{"compound": "SnGeSSe", "space_group": "Pm", "system": "+2% biaxial strain in the (001) plane", "method": "HSE06@PBE", "computed bandgap energy [eV]": 1.3}